Simulation summary

compound; space group; case; functional; remark; result
Ge; Fd3̄m, #227; interstitial Co atom at an intrinsic stacking fault (ISF) on (111), net charge +1 e; r2SCAN; -; "Bader charge of Co (on the lowest site in the fault) 0.20 e; distance from Co to its nearest atom (on the lowest site in the fault) 2.316 Å; Bader charge of Co (far from the fault) 0.37 e; distance from Co to its nearest atom (far from the fault) 2.521 Å"
uncovered (111) face of copper; -; "Co atom (in C4CoO4; bonded to 4 C, and to 3 Cu of the surface; one of 2 alike) of reacted Co2(CO)8 (split into 2 × C4CoO4 (on Cu)), adsorbed at a surface density of 1.14 × 10¹⁴ per cm²"; r2SCAN on r2SCAN+rVV10 geometries; other products may be lower; "Bader charge of Co (ground state) 0.47 e; Bader charge of Co (with the core hole, counting its charge) 0.36 e; adsorbate's gain of Bader electrons with the core hole (which overstates the charge transfer) 0.86"
RhAl; Pm-3m; Co migration by the vacancy mechanism, on Al's site, paired with a vacancy of Al; r2SCAN; -; "Bader charge of Co (in the lowest state) 0.43 e; magnetic moment of Co (in the lowest state) 2.08 μB; relaxation volume (in the lowest state) -6.3 Å³; shortest Co-Rh distance (in the lowest state) 2.59 Å; shortest Co-Al distance (in the lowest state) 2.94 Å"